Nb3In (space group P4/mmm), (110) surface, 9.6 Å film by r2SCAN+SOC => work function φ 4.67 eV
Ca$_{2}$InIr$_{2}$Sn$_{3}$ (space group Cm, no. 8), (010) facet, 6.5 Å thin film by r2SCAN => work function φ 3.90 eV
BaIn$_{6}$Ir$_{4}$ (space group I-42m, no. 121), (001) facet, 9.9 Å thin film by HSE06 => work function φ 3.92 eV
chromium diphosphide (space group C2/m, no. 12), (100) facet, 17.6 Å thin film by LDA => work function φ 4.85 eV
Ti3WNi2 (space group P4/mmm), (110) surface, 4.4 Å film by HSE06 => work function φ 4.19 eV
Pd$_{5}$Zn (space group P-62m, no. 189), (10-10) facet, 12.3 Å thin film by MS-B86bl => work function φ 4.45 eV
PdPtSeTe$_{3}$, neutral vacancy on the tellurium sublattice (site 1 of 3) in a sheet, 24-atom supercell by HISS+SOC (remark: doubtful) => work function φ 5.78 eV
Co$_{3}$Fe$_{2}$Ga (space group P-3m1, no. 164), (10-10) facet, 3.4 Å thin film by r2SCAN => work function φ 4.29 eV
FeSbZr (space group P6$_{3}$mc, no. 186), (10-10) facet, 11.2 Å thin film by HSE06 => work function φ 4.15 eV
PtRhW (space group Imm2, no. 44), (110) facet, 8.9 Å thin film by r2SCAN => work function φ 5.14 eV
4H-silver (space group P6$_{3}$/mmc, no. 194), (10-11) facet, 4.2 Å thin film by r2SCAN => work function φ 4.50 eV; vs expt.: Ag (Fm-3m): work function 4.6 eV (approximate)
Sc5CoAg4 (space group P4/mmm), (110) surface, 6.9 Å film by LDA => work function φ 3.27 eV
CuInPt$_{2}$ (space group I4/mmm, no. 139), (100) facet, 8.1 Å thin film by r2SCAN => work function φ 4.75 eV
Cu$_{2}$PtRh (space group R3m, no. 160), (11-20) facet, 8.0 Å thin film by SOGGA => work function φ 4.73 eV
AlCo$_{3}$Mn$_{2}$ (space group Cmmm, no. 65), (010) facet, 5.9 Å thin film by optB88-vdW => work function φ 4.75 eV
PtSeTe (space group C2/m), (010) surface, 9.9 Å film by HSE06 => work function φ 5.17 eV
Al$_{3}$CuHf$_{3}$Ir$_{2}$ (space group P-62m, no. 189), (10-10) facet, 6.2 Å thin film by HSE06 => work function φ 4.22 eV
LaNO$_{2}$Sc$_{2}$ (space group P-3m1, no. 164), (11-20) facet, 8.0 Å thin film by r2SCAN => work function φ 2.53 eV
AgAu$_{5}$Zn$_{4}$ (space group P4/mmm, no. 123), (110) facet, 4.3 Å thin film by r2SCAN => work function φ 4.49 eV
Au$_{2}$InNi (space group I4/mmm, no. 139), (100) facet, 4.0 Å thin film by HSE06 => work function φ 4.36 eV
Cu$_{4}$P$_{2}$Sc (space group R-3m, no. 166), (11-20) facet, 9.8 Å thin film by PBEsol => work function φ 4.53 eV
IrNb, (101) thin film, ca. 9 Å thick, outermost niobium exchanged for tantalum by r2SCAN => work function φ 4.76 eV
niobium, (001) thin film, with a thickness of about 14 Å by r2SCAN => work function φ 4.62 eV
MgZr (space group P4/nmm), (110) surface, 10.8 Å film by PBEsol => work function φ 3.63 eV